First-principles data

r2SCAN+U+rVV10 run on Br6CsLiMo (space group C2, #5) finished: per-atom electron population of the occupied Cs(5p) states = 6.0, barycentre of the filled part of the Cs 5p band referenced to the valence band edge Ev = -6.99 eV, per-atom electron population of the occupied Mo(4d) states = 4.5, barycentre of the filled part of the Mo 4d band referenced to the valence band edge Ev = -3.02 eV, per-atom electron population of the occupied Br(4p) states = 5.4, barycentre of the filled part of the Br 4p band referenced to the valence band edge Ev = -1.62 eV
r2SCAN meta-GGA run on LaSbO (space group C2/m) finished: per-atom electron population of the occupied La(5d) states = 1.4, occupied La 5d band center relative to the Fermi level = -4.69 eV, per-atom electron population of the occupied La(4f) states = 0.2, occupied La 4f band center relative to the Fermi level = -4.05 eV, per-atom electron population of the occupied Sb(5s) states = 1.7, occupied Sb 5s band center relative to the Fermi level = -9.55 eV
r2SCAN meta-GGA run on In2La5 (space group C2/c, #15) finished: per-atom electron population of the occupied In(5p) states = 2.1, occupied In 5p band center relative to the Fermi level = -1.31 eV
r2SCAN+rVV10 run on BaBr6K2Rb3 (space group C2/m, #12) finished: per-atom electron population of the occupied Rb(4p) states = 6.0, occupied Rb 4p band center relative to the Fermi level = -14.18 eV, per-atom electron population of the occupied K(3p) states = 5.8, occupied K 3p band center relative to the Fermi level = -16.85 eV, per-atom electron population of the occupied Ba(5p) states = 5.8, occupied Ba 5p band center relative to the Fermi level = -15.85 eV
r2SCAN meta-GGA run on CuHfScZr (space group P4mm, #99) finished: per-atom electron population of the occupied Cu(3d) states = 9.6, occupied Cu 3d band center relative to the Fermi level = -3.52 eV
r2SCAN meta-GGA run on AgAu10Ga2 (space group Fmmm, #69) finished: per-atom electron population of the occupied Ag(4d) states = 9.9, occupied Ag 4d band center relative to the Fermi level = -4.08 eV, per-atom electron population of the occupied Au(5d) states = 9.7, occupied Au 5d band center relative to the Fermi level = -4.48 eV, per-atom electron population of the occupied Ga(4s) states = 1.2, occupied Ga 4s band center relative to the Fermi level = -7.80 eV
r2SCAN meta-GGA run on C3Fe2Sc2 (space group C2/m, #12) finished: per-atom electron population of the occupied Sc(3d) states = 1.8, per-atom electron population of the occupied Fe(3d) states = 6.6, occupied Fe 3d band center relative to the Fermi level = -3.08 eV, per-atom electron population of the occupied C(2p) states = 3.4, occupied C 2p band center relative to the Fermi level = -3.94 eV
r2SCAN meta-GGA run on CrP2V (space group Pmc2_1, #26) finished: per-atom electron population of the occupied V(3d) states = 4.0, occupied V 3d band center relative to the Fermi level = -2.10 eV, per-atom electron population of the occupied Cr(3d) states = 5.0, occupied Cr 3d band center relative to the Fermi level = -2.48 eV, per-atom electron population of the occupied P(3p) states = 3.8, occupied P 3p band center relative to the Fermi level = -3.80 eV